{"compound": "Lu-doped zinc-blende AlN (16.7% of cations replaced)", "system": "zero stress, one Al₄₀Lu₈N₄₈ special quasirandom structure (SQS)", "method": "r²SCAN", "remark": "not checked against measurements", "lattice parameter a [Å]": 4.492}
{"compound": "a random fcc Ir0.5Pt0.5 alloy", "method": "r²SCAN", "lattice parameter a [Å]": 3.891, "average Ir-Ir nearest-neighbor distance [Å]": 2.726, "average Ir-Pt bond length [Å]": 2.756, "average Pt-Pt nearest-neighbor distance [Å]": 2.771}
{"compound": "Mg and Hf co-doped wurtzite AlN (16.7% and 16.7% of cation sites, respectively)", "system": "zero stress, one Al₃₂Mg₈Hf₈N₄₈ special quasirandom structure (SQS)", "method": "r²SCAN+rVV10", "remark": "not checked against measurements", "lattice parameter a [Å]": 3.236, "c [Å]": 5.032}
{"compound": "Zn and Ge co-doped wurtzite GaN (8.33% and 8.33% of cation sites, respectively)", "system": "zero stress, one Ga₄₀Zn₄Ge₄N₄₈ special quasirandom structure (SQS)", "method": "DFT-LDA", "remark": "not checked against measurements", "lattice parameter a [Å]": 3.154, "c [Å]": 5.146}
{"compound": "anatase polymorph of TiO₂ with 1 O-site vacancy and substitution of 2 Ti by Y per 8 formula units", "system": "stress-free P1 structure, lowest-energy arrangement identified, parent anatase axes, a ≤ b", "method": "GGA-PBEsol", "remark": "not checked against measurements; the anatase cell is probably only metastable; the anatase cell is partly reconstructed", "lattice parameter a [Å]": 3.648, "b-axis lattice constant [Å]": 3.863, "lattice constant c [Å]": 10.519, "V_f.u. [Å3]": 36.84, "maximum angular distortion of the unit cell from 90° [deg]": 5.6}
{"compound": "vacancy-compensated Ca-doped zinc-blende Al₀.₇₅Sc₀.₂₅N (18.8% of cation sites substituted, 6.25% of N sites vacant)", "system": "zero stress, one Al₂₇Sc₁₂Ca₉N₄₅ special quasirandom structure (SQS)", "method": "GGA-PBEsol", "remark": "not checked against measurements", "lattice parameter a [Å]": 4.631}
{"compound": "polar orthorhombic (Pca21) Hf0.5Zr0.5O2 with Ni on 6.25% of the cation sites and compensating vacancies on 3.12% of the O sites", "system": "stress-free, one quasi-random Hf15Zr15Ni2O62 cell", "method": "HSE", "remark": "not checked against measurements", "lattice parameter a [Å]": 5.234, "b lattice parameter [Å]": 5.047, "c [Å]": 5.084}
{"compound": "Zn₀.₆₇Mg₀.₃₃O:Se (wurtzite, 2.08% of anion sites substituted)", "system": "zero stress, one Zn₃₂Mg₁₆O₄₇Se special quasirandom structure (SQS)", "method": "r²SCAN+rVV10", "remark": "not checked against measurements", "lattice parameter a [Å]": 3.254, "c [Å]": 5.179}
{"compound": "ZrO₂:Al (Pca2₁, Al on 6.25% of cation sites, 1.56% of O sites vacant for charge balance), dopants filling adjacent (010) cation planes in turn", "system": "Zr₃₀Al₂O₆₃ supercell, zero stress", "method": "HSE", "remark": "not checked against measurements", "lattice parameter a [Å]": 5.274, "b lattice parameter [Å]": 5.043, "c [Å]": 5.083}
{"compound": "layered hexagonal (held flat) Al0.83Sc0.17N with La on 16.7% of the cation sites", "system": "stress-free, one quasi-random Al32Sc8La8N48 cell", "method": "GGA-PBEsol", "remark": "not checked against measurements", "lattice parameter a [Å]": 3.531, "c [Å]": 4.483}
{"compound": "Cr-substituted AlN in the rocksalt structure (Cr cation-site fraction 50%)", "system": "zero stress, one Al₂₄Cr₂₄N₄₈ special quasirandom structure (SQS)", "method": "r²SCAN", "remark": "not checked against measurements; an electronic state is unsure", "lattice parameter a [Å]": 4.117}
{"compound": "Gd,Ta-codoped polar orthorhombic ZrO₂ (Pca2₁) with 6.25% Gd and 6.25% Ta on the cation sites", "system": "zero stress, one Zr₂₈Gd₂Ta₂O₆₄ special quasirandom structure (SQS)", "method": "r²SCAN", "remark": "not checked against measurements", "lattice parameter a [Å]": 5.295, "b lattice parameter [Å]": 5.087, "c [Å]": 5.111}
{"compound": "wz-GaN with a cation-site Gd concentration of 16.7%", "system": "zero stress, one Ga₄₀Gd₈N₄₈ special quasirandom structure (SQS)", "method": "r²SCAN", "remark": "not checked against measurements", "lattice parameter a [Å]": 3.298, "c [Å]": 5.280}
{"compound": "In-substituted GaN in the rocksalt structure (In cation-site fraction 8.33%)", "system": "zero stress, one Ga₄₄In₄N₄₈ special quasirandom structure (SQS)", "method": "GGA-PBEsol", "remark": "not checked against measurements", "lattice parameter a [Å]": 4.262}
{"compound": "Zn and Ti co-doped wurtzite GaN (16.7% and 16.7% of cation sites, respectively)", "system": "(0001)-oriented film at -2% biaxial strain, single Ga₃₂Zn₈Ti₈N₄₈ special quasirandom structure", "method": "r²SCAN", "remark": "not checked against measurements", "lattice parameter a [Å]": 3.152, "c [Å]": 5.265}
{"compound": "TiO₂ in the rutile structure with Ti partially replaced by Ga and Sb (2 and 2, respectively, in 8 formula units)", "system": "lowest arrangement found, stress-free, space group Cmmm, the ideal rutile cell's axes a ≤ b", "method": "r²SCAN+rVV10", "remark": "not checked against measurements", "lattice parameter a [Å]": 4.603, "b-axis lattice constant [Å]": 4.603, "lattice constant c [Å]": 2.990, "V_f.u. [Å3]": 31.67, "maximum angular distortion of the unit cell from 90° [deg]": 0.1}